First-principles data

| Compound | Space group | Case | Functional | Average nearest-neighbor distance ⟨dNN⟩ [Å] | Separation of the film's two opposite outermost atomic planes [Å] | Smallest interatomic separation [Å] |
|---|---|---|---|---|---|---|
| monoclinic Bi5Y6Te | C2/m | (010) face, 19.8 Å thick | r²SCAN | 3.107 | 18.22 | 3.010 |
| monoclinic Pd8Fe2Sb | C2/m | (001) face, 11.8 Å thick | r²SCAN | 2.594 | 11.04 | 2.474 |
| BaZrP2 | R-3m | (11-20) surface, 7.8 Å film | r²SCAN | 2.703 | 6.571 | 2.497 |
| tetragonal RuMn4Nb5 | P4/mmm | (110) face, 4.3 Å thick | PBEsol | 2.439 | 2.275 | 2.412 |
| rhombohedral Bi2SbTe | R-3m | (10-10) face, 8.0 Å thick | PBEsol | 3.013 | 7.190 | 2.979 |
| rhombohedral Ni2PtCo2 | R-3m | (10-11) face, 6.7 Å thick | r²SCAN | 2.415 | 5.715 | 2.364 |
| orthorhombic Al2Ca3Si2 | Immm | (010) face, 6.7 Å thick | r²SCAN | 2.719 | 5.230 | 2.433 |
| orthorhombic Pb3TeO4I2 | Amm2 | (010) face, 5.7 Å thick | HSE06 | 2.276 | 7.036 | 1.861 |